Q: What does r2SCAN+rVV10 give for InRh2Si in Pmmn?
A: The elongation of the equilibrium morphology is 1.15, the degree of flatness of the equilibrium particle shape is 1.074, the percentage of total facet area from the dominant form in the equilibrium morphology is 24 %, the weighted surface energy of the Wulff shape is 1.75 J/m^2, the nanoparticle formation energy (size 5 nm) is -0.451 eV/atom and the sphericity of the equilibrium crystal shape is 0.95.

Task: estimate the r²SCAN result for chalcopyrite copper aluminium diselenide.
Answer: elongation of the equilibrium morphology 1.28, degree of flatness of the equilibrium particle shape 1, percentage of total facet area from the dominant form in the equilibrium morphology 46 %, weighted surface energy of the Wulff shape 0.49 J/m^2, nanoparticle formation energy (size 5 nm) -0.667 eV/atom and sphericity of the equilibrium crystal shape 0.92

Q: What does r2SCAN+rVV10 give for LiN4Ti4 in I4/m?
A: The elongation of the equilibrium morphology is 1.06, the degree of flatness of the equilibrium particle shape is 1, the percentage of total facet area from the dominant form in the equilibrium morphology is 35 %, the weighted surface energy of the Wulff shape is 1.74 J/m^2, the nanoparticle formation energy (size 5 nm) is -1.569 eV/atom and the sphericity of the equilibrium crystal shape is 0.85.

Q: What does r²SCAN give for EuB2O4 in Pbcn?
A: The elongation of the equilibrium morphology is 1.156, the degree of flatness of the equilibrium particle shape is 1.86, the weighted surface energy of the Wulff shape is 0.57 J/m^2, the nanoparticle formation energy (size 5 nm) is -2.802 eV/atom and the sphericity of the equilibrium crystal shape is 0.82.

Task: estimate the r2SCAN+U result for La4NiO8 in Cmmm.
Answer: elongation of the equilibrium morphology 1.06, degree of flatness of the equilibrium particle shape 1.041, percentage of total facet area from the dominant form in the equilibrium morphology 35 %, weighted surface energy of the Wulff shape 0.91 J/m^2, nanoparticle formation energy (size 5 nm) -2.969 eV/atom and sphericity of the equilibrium crystal shape 0.93

Q: What does r²SCAN give for AlMoZr in Amm2?
A: The elongation of the equilibrium morphology is 1.05, the degree of flatness of the equilibrium particle shape is 1.041, the weighted surface energy of the Wulff shape is 2.18 J/m^2, the nanoparticle formation energy (size 5 nm) is -0.066 eV/atom and the sphericity of the equilibrium crystal shape is 0.97.

Q: What does r²SCAN give for CFe2Ge2Lu2 in C2/m?
A: The elongation of the equilibrium morphology is 1.13, the degree of flatness of the equilibrium particle shape is 1.21, the percentage of total facet area from the dominant form in the equilibrium morphology is 29 %, the weighted surface energy of the Wulff shape is 1.46 J/m^2, the nanoparticle formation energy (size 5 nm) is -0.356 eV/atom and the sphericity of the equilibrium crystal shape is 0.90.

Q: What does r2SCAN+rVV10 give for Be2CuGaSe4 in I-42m?
A: The elongation of the equilibrium morphology is 1.01, the degree of flatness of the equilibrium particle shape is 1, the percentage of total facet area from the dominant form in the equilibrium morphology is 64 %, the weighted surface energy of the Wulff shape is 0.63 J/m^2, the nanoparticle formation energy (size 5 nm) is -0.627 eV/atom and the sphericity of the equilibrium crystal shape is 0.91.

Q: What does r2SCAN+rVV10 give for HgI3Na in C2/c?
A: The elongation of the equilibrium morphology is 1.158, the degree of flatness of the equilibrium particle shape is 1, the percentage of total facet area from the dominant form in the equilibrium morphology is 17 %, the weighted surface energy of the Wulff shape is 0.18 J/m^2, the nanoparticle formation energy (size 5 nm) is -0.700 eV/atom and the sphericity of the equilibrium crystal shape is 0.96.

Task: estimate the r2SCAN+U+rVV10 result for CuGdO2 in R-3m.
Answer: elongation of the equilibrium morphology 1.394, degree of flatness of the equilibrium particle shape 1, percentage of total facet area from the dominant form in the equilibrium morphology 77 %, weighted surface energy of the Wulff shape 0.97 J/m^2, nanoparticle formation energy (size 5 nm) -2.426 eV/atom and sphericity of the equilibrium crystal shape 0.86

Q: What does r²SCAN give for AlCo3Fe2 in Cmmm?
A: The elongation of the equilibrium morphology is 1.01, the degree of flatness of the equilibrium particle shape is 1.05, the weighted surface energy of the Wulff shape is 2.641 J/m^2, the nanoparticle formation energy (size 5 nm) is -0.082 eV/atom and the sphericity of the equilibrium crystal shape is 0.94.

Task: estimate the r2SCAN+rVV10 result for In6O12W in R-3.
Answer: elongation of the equilibrium morphology 1, degree of flatness of the equilibrium particle shape 1.22, percentage of total facet area from the dominant form in the equilibrium morphology 45 %, weighted surface energy of the Wulff shape 1.197 J/m^2, nanoparticle formation energy (size 5 nm) -1.879 eV/atom and sphericity of the equilibrium crystal shape 0.90

Task: estimate the r²SCAN result for AlNTi2 in P63/mmc.
Answer: elongation of the equilibrium morphology 1.29, degree of flatness of the equilibrium particle shape 1, percentage of total facet area from the dominant form in the equilibrium morphology 44 %, weighted surface energy of the Wulff shape 2.093 J/m^2, nanoparticle formation energy (size 5 nm) -1.069 eV/atom and sphericity of the equilibrium crystal shape 0.93

Task: estimate the r²SCAN result for Sc2Si4Y in Immm.
Answer: elongation of the equilibrium morphology 1.01, degree of flatness of the equilibrium particle shape 1.13, weighted surface energy of the Wulff shape 1.16 J/m^2, nanoparticle formation energy (size 5 nm) -0.599 eV/atom and sphericity of the equilibrium crystal shape 0.93

Task: estimate the r²SCAN result for MgOsO4 in Cmmm.
Answer: elongation of the equilibrium morphology 1.24, degree of flatness of the equilibrium particle shape 1.06, percentage of total facet area from the dominant form in the equilibrium morphology 46 %, weighted surface energy of the Wulff shape 0.996 J/m^2, nanoparticle formation energy (size 5 nm) -1.642 eV/atom and sphericity of the equilibrium crystal shape 0.92

Q: What does r2SCAN+rVV10 give for Ca2InPd2 in C2/c?
A: The elongation of the equilibrium morphology is 1.07, the degree of flatness of the equilibrium particle shape is 1.007, the percentage of total facet area from the dominant form in the equilibrium morphology is 17 %, the weighted surface energy of the Wulff shape is 1.08 J/m^2, the nanoparticle formation energy (size 5 nm) is -0.561 eV/atom and the sphericity of the equilibrium crystal shape is 0.96.

Task: estimate the r2SCAN+rVV10 result for Ga3Sb3Ti10 in P-62m.
Answer: elongation of the equilibrium morphology 1, degree of flatness of the equilibrium particle shape 1.11, percentage of total facet area from the dominant form in the equilibrium morphology 29 %, weighted surface energy of the Wulff shape 1.93 J/m^2, nanoparticle formation energy (size 5 nm) -0.301 eV/atom and sphericity of the equilibrium crystal shape 0.97

Task: estimate the r²SCAN result for Mn3Pd5 in Cmmm.
Answer: elongation of the equilibrium morphology 1.02, degree of flatness of the equilibrium particle shape 1, weighted surface energy of the Wulff shape 1.639 J/m^2, nanoparticle formation energy (size 5 nm) -0.285 eV/atom and sphericity of the equilibrium crystal shape 0.94

Q: What does r²SCAN give for Si4Y5 in P21/c?
A: The elongation of the equilibrium morphology is 1.05, the degree of flatness of the equilibrium particle shape is 1.042, the percentage of total facet area from the dominant form in the equilibrium morphology is 18 %, the weighted surface energy of the Wulff shape is 1.24 J/m^2, the nanoparticle formation energy (size 5 nm) is -0.608 eV/atom and the sphericity of the equilibrium crystal shape is 0.96.

Task: estimate the r2SCAN+rVV10 result for Ba3IrIn in P21/c (remark: with most of the surface rearranged).
Answer: elongation of the equilibrium morphology 1.16, degree of flatness of the equilibrium particle shape 1.018, percentage of total facet area from the dominant form in the equilibrium morphology 36 %, weighted surface energy of the Wulff shape 0.50 J/m^2, nanoparticle formation energy (size 5 nm) -0.163 eV/atom and sphericity of the equilibrium crystal shape 0.91

Q: What does r²SCAN give for EuF5Rb2 in Pnma?
A: The elongation of the equilibrium morphology is 1.12, the degree of flatness of the equilibrium particle shape is 1.06, the percentage of total facet area from the dominant form in the equilibrium morphology is 33 %, the weighted surface energy of the Wulff shape is 0.359 J/m^2, the nanoparticle formation energy (size 5 nm) is -3.448 eV/atom and the sphericity of the equilibrium crystal shape is 0.94.

Q: What does r²SCAN give for In3Zr5 in P63/mcm?
A: The elongation of the equilibrium morphology is 1, the degree of flatness of the equilibrium particle shape is 1.06, the percentage of total facet area from the dominant form in the equilibrium morphology is 39 %, the weighted surface energy of the Wulff shape is 1.582 J/m^2, the nanoparticle formation energy (size 5 nm) is -0.058 eV/atom and the sphericity of the equilibrium crystal shape is 0.98.

Task: estimate the r2SCAN+rVV10 result for BaInSb in Pnma.
Answer: elongation of the equilibrium morphology 1.02, degree of flatness of the equilibrium particle shape 1.09, percentage of total facet area from the dominant form in the equilibrium morphology 36 %, weighted surface energy of the Wulff shape 0.61 J/m^2, nanoparticle formation energy (size 5 nm) -0.739 eV/atom and sphericity of the equilibrium crystal shape 0.94

Q: What does r²SCAN give for B20 RuGe in P213?
A: The elongation of the equilibrium morphology is 1, the degree of flatness of the equilibrium particle shape is 1, the weighted surface energy of the Wulff shape is 1.805 J/m^2 and the nanoparticle formation energy (size 5 nm) is -0.062 eV/atom.